{"formula": "α-cristobalite SiO2 (101) slab, OCH3 coverage 4.9 nm⁻²", "case": "etch step (*O)3Si(OCH3) + HCl(g) → (*O)3SiCl + CH3OH(g) (HCl replacing OCH3), simulation box with 1.63 nm² in-plane area", "xc": "HSE06-D3(BJ)//r2SCAN+rVV10 with a ωB97M-V cluster correction", "remark": "not checked against measurements", "adsorption energy before reaction (negative if bound) [eV]": -0.28, "reaction energy (from the separated reactants to the separated products) [eV]": 0.31, "reaction energy (from the separated reactants to the adsorbed products, before desorption) [eV]": -0.03, "desorption energy of the gaseous product [eV]": 0.34}
{"formula": "cubic Y2O3", "sg": "Ia-3", "case": "F on O's site next to Ge on Y's site, in its lowest form at each charge", "xc": "HSE06", "remark": "not checked against measurements", "lowest principal value of the elastic dipole (positive if it expands the crystal) (charge +2, Fermi level at the valence band top) [eV]": -9.4, "middle principal value of the elastic dipole (positive if it expands the crystal) (charge +2, Fermi level at the valence band top) [eV]": -8.8, "highest principal value of the elastic dipole (positive if it expands the crystal) (charge +2, Fermi level at the valence band top) [eV]": -5.4}
{"formula": "cubic boron arsenide", "sg": "F-43m", "case": "Mo interstitial defect, neutral defects at 1e20 cm⁻³", "xc": "r2SCAN + T-matrix and Boltzmann transport", "remark": "this method missed its lab check", "mean phonon-defect scattering rate (1.5 THz) [ns⁻¹]": 2.5, "mean phonon-defect scattering rate (2 THz) [ns⁻¹]": 12, "mean phonon-defect scattering rate (3 THz) [ns⁻¹]": 330, "mean phonon-defect scattering rate (4 THz) [ns⁻¹]": 120, "mean phonon-defect scattering rate (6 THz) [ns⁻¹]": 140, "mean phonon-defect scattering rate (8 THz) [ns⁻¹]": 140}
{"formula": "the aqueous cleavage of the Si-Si bond of Si(SiH3)F2-SiH3 (a cluster model of silicon) by F⁻", "case": "6 further explicit waters, etchant at 1 mol/L, associative path", "xc": "ωB97M-V/SMD//B3LYP-D4", "remark": "this method missed its lab check", "gas-phase electronic part of the Gibbs energy barrier at 25 °C [kJ/mol]": 65.3, "continuum solvation part of the Gibbs energy barrier at 25 °C [kJ/mol]": -7.1, "zero-point part of the Gibbs energy barrier at 25 °C [kJ/mol]": -4.4, "thermal enthalpy part of the Gibbs energy barrier at 25 °C [kJ/mol]": -5.2, "entropic (-TΔS) part of the Gibbs energy barrier at 25 °C [kJ/mol]": 12.3}